Ga impurity occupying Si site 6 in layer 2 of an amorphous Ti0.50Si0.50 contact to Si (2 Ti and 4 Si neighbors, wide sample 3) by r2SCAN (VASP, unrelaxed) -> segregation energy from the bulk -0.91 eV, shift of the electron barrier 0.072 eV
Si⁴⁺–O–Si⁴⁺ diffusion path of arsenic across site 1 (Si–O–Si = 114°) in a-SiO2 structure B by DFT-HSE06 -> formation energy relative to the atom in crystalline Si 2.32 eV
sample 7 of silicon contacted by amorphous Ti0.50Si0.50 with the Si atom at site 3 of plane 1 (adjacent to 4 Ti and 2 Si) replaced by As by HSE06+SOC -> segregation energy from the bulk -1.29 eV, shift of the electron barrier -0.04 eV
oxygen on W(110), after 10 L of O2 at 300 K by kinetic Monte Carlo on the mean of r2SCAN and BEEF-vdW -> oxygen coverage 0.64 ML
oxygen on Ru(0001) at +2% strain, after 14 L of O2 at 400 K by kinetic Monte Carlo on BEEF-vdW (VASP, hop ceiling: 0.1) -> oxygen coverage 0.69 ML
Rh Σ3(111) with substitutional P at one expanded and one compressed GB site in a cell of 2 times the boundary area by DFT-r2SCAN -> segregation energy per defect -0.67 eV, boundary energy -1.60 J/m², excess volume 1.74 Å, specific resistance 1.255 fΩ m²
C migration along the O-Si⁴⁺-O path in amorphous SiO2 (model C, around site 79, Si-O-Si angles 138° and 132°) by DFT-HSE06 -> migration barrier 2.32 eV
sodium diffusion along the Si²⁺–O–Si⁴⁺ bridge (across site 15, ∠Si–O–Si = 142°) in Si(001)/SiO2 interface model A with a net charge of +1 by DFT-HSE06 -> formation energy relative to the atom in crystalline Si and a host with the same charge -4.44 eV, energy change in the hop 1.07 eV, migration barrier 1.35 eV
a-Ti0.50(Si,Ge)0.50/Si0.5Ge0.5 (contact sample 1, dopant: Ga on Ge, plane 4, site 4, NN: 2 Ge, 2 Si) by HSE06+SOC -> segregation energy from the bulk -0.56 eV, shift of the electron barrier 0.875 eV
a Σ17(530) grain boundary in Mo by LDA (VASP, on a learned potential's structure, mesh ang: 36) -> boundary energy 2.029 J/m²
Cu Σ13(320) GB with the atoms at its large-volume site and its small-volume site removed (2× supercell) by r2SCAN (our DFT code, on a learned potential's structure, transmission mesh ang: 130) -> specific resistance 0.116 fΩ m²
Si diffusion step along the Si(I)-O-Si(IV) bridge at the Si(110)-SiO2 boundary (structure A, across 28, 150° Si-O-Si angle) by HSE06 (CP2K, on relaxed structures, auxiliary basis: admm-tz2p) -> migration barrier 2.52 eV
Sn-on-Si defect in atomic layer 3 (site 1, next to 4 Si atoms) of the Si/amorphous Mo0.33Si0.67 junction, sample 3 by HSE06+SOC -> segregation energy from the bulk 0.21 eV, shift of the electron barrier -0.087 eV
C-doped Cu Σ17(410) grain boundary (structure II, small-volume substitutional site) by r2SCAN (our DFT code, on a learned potential's structure, mesh ang: 32) -> segregation energy per defect -1.08 eV, boundary energy 0.6 J/m²
oxygen on a monolayer of Ir on Os on Ir(111) at +2% strain by r2SCAN (VASP, free layers: 2, k points: 12, layers: 4, spin orbit: False) -> O adsorption energy at 1/4 ML -1.67 eV, upright O vibration at 1/4 ML 490 cm⁻¹
BF insertion into Cl2HSi-Cl by MP2 (Psi4) -> reaction energy -178.51 kJ/mol
Se migration along Si⁴⁺–O–Al (Al substituting for Si⁴⁺) in amorphous SiO2 under -2.1% strain in charge state -1 (model B, across site 1, Si–O–Si angle 114°) by r2SCAN (CP2K, relaxed, arrangements: 6, cutoff ry: 1400, force limit: 0.015, mesh: 1, spin orbit: False) -> energy change in the hop -0.590 eV
B for Si in plane 2 (site 2, with 1 Ti and 4 Si as neighbours) at a contact of amorphous Ti0.50Si0.50 on Si, sample 26 by r2SCAN (VASP, unrelaxed, k points: 2) -> segregation energy from the bulk -0.96 eV, shift of the electron barrier 0.160 eV
a (10-14) grain boundary in Ru with O in hole 1 and O for its tight atom by DFT-r2SCAN -> excess volume 0.730 Å, specific resistance 0.894 fΩ m²
antimony diffusion via O-Si⁴⁺-O around site 105 (Si-O-Si bond angles of 144° and 167°) in amorphous SiO2 in the presence of an O vacancy by r2SCAN (CP2K, relaxed, mesh: 1, spin orbit: False) -> energy change in the hop -0.710 eV
P migration along the Si²⁺–O–Si²⁺ path at the Si(001)/SiO2 interface (model A, across 10, Si–O–Si angle of 139°) by HSE06 (CP2K, on relaxed structures) -> formation energy relative to the atom in crystalline Si 2.37 eV
-4.8%-strained aluminum (111) surface with adsorbed O atoms by HSE06 (VASP, free layers: 2, k points: 12, layers: 4) -> O adsorption energy from 1/2 to 1 ML -4.52 eV
+2.9%-strained palladium (111) surface with adsorbed O atoms by r2SCAN (VASP, four layers) -> O adsorption energy at 1/4 ML -1.72 eV, upright O vibration at 1/4 ML 421 cm⁻¹
oxygen on a monolayer of Rh on Ir(111), after 1000 L of O2 at 280 K by kinetic Monte Carlo on r2SCAN (VASP, hop ceiling: 10) -> oxygen coverage 0.50 ML